formula, symmetry, theory, result
K₃WO(SH)S₃, "Pmn2₁, orthorhombic", r2SCAN+rVV10, "bulk-to-shear modulus ratio 1.75; speed of sound (longitudinal) 3.53 km/s; transverse acoustic velocity 2.01 km/s; mean sound speed 2.23 km/s; Debye temperature TD 230 K; κL,min 0.50 W m-1 K-1"
i-MAX Sc₂V₄Al₃C₃, "C2/c, monoclinic", DFT-r2SCAN, D(EF) 0.61 per eV per atom
K₃Ta₂MoO₉, "C2/m, monoclinic", r2SCAN+U, E above hull 32 meV/atom; crystallographic density Dx 6.31 g/cc; ΔEf with SOC -2.696 eV/atom
ScHfZn, I4mm, DFT-r2SCAN, spectral width of the hyperbolic regime 0.00 eV; avg. Im ε_inter for λ from 800 to 2500 nm 36